Simulation summary

MgGaAlS3Te in P1
functional: HSE06
shear modulus (Hill average): 21.37 GPa
Young's modulus (Hill average): 54.37 GPa
Poisson's ratio (Hill average): 0.272
longitudinal speed of sound in a polycrystal: 4.543 km/s
transverse speed of sound in a polycrystal: 2.541 km/s
elastic Debye temperature: 289.1 K

titanium aluminide in R$\bar{3}$m, rhombohedral, (10$\bar{1}$1) slab, 10.0 Å slab
functional: LDA
calculated band gap: 0.00 eV
experiment: bulk TiAl (phase not stated): band gap 0 eV (metallic, no gap)

Al$_2$BP$_3$ in Imm2, orthorhombic, (100) slab, 7.2 Å slab
functional: r2SCAN
electron affinity: 4.59 eV

stannite copper cadmium germanium selenide in I$\bar{4}$2m, tetragonal, substitutional Hg on the Cd site, 1 out of 5
functional: PBEsol
substitution energy: 0.66 eV

Co6Pd in R-3m, Ni substituting for Co (site 1 of 3), 4.17% Ni
functional: optPBE-vdW
density of states within about 0.4 eV of the Fermi level: 1.130 states/eV per atom
spin polarisation near the Fermi level: -68.20 %
net spin moment of the cell: 40.17 μB
largest spin moment on one atom: 1.741 μB

Ta$_3$W$_4$Mo$_2$ in P$\bar{3}$m1, trigonal, neutral Ta-on-W antisite (next to 3 Mo, 4 Ta and 1 W), supercell size: 36 atoms, reference: pure elements
functional: HSE06
remark: doubtful: it includes the strain energy of another functional's geometry
formation energy: -0.01 eV

RuCuZn$_2$ in R$\bar{3}$m, rhombohedral, (10$\bar{1}$0) slab, 7.7 Å slab
functional: r2SCAN
density of states within about 0.2 eV of the Fermi level: 0.575 states/eV per atom

Y$_2$BiSbO$_8$ in Cmmm, orthorhombic, (010) slab, 7.2 Å slab
functional: r²SCAN+rVV10
calculated smallest direct gap: 1.265 eV

Ta$_4$Ir in I4/m, tetragonal, (110) slab, 10.1 Å slab
functional: PET-OMAD-S (machine-learned potential)
surface energy: 3.22 J/m2

Hf4PtSe6Te4 in P3m1
functional: HSE06+D3(BJ)
remark: doubtful: the average over energy may be far from the value at the Fermi level itself, and can even change the other way
density of states within about 0.4 eV of the Fermi level: 0.083 states/eV per atom

TaVSi in Pnma, orthorhombic, substitutional Al on the Si site, 1 out of 8
functional: r2SCAN
lattice constant a: 6.570 Å
lattice constant b: 3.367 Å
lattice constant c: 7.915 Å
mean distance from the doped site to its 9 nearest neighbours: 2.610 Å
change in volume per atom: 0.837 %

TiCoAl$_2$ in R3m, rhombohedral, (11$\bar{2}$0) slab, 4.3 Å slab
functional: MACE-MPA-0 (machine-learned potential)
surface energy: 1.47 J/m2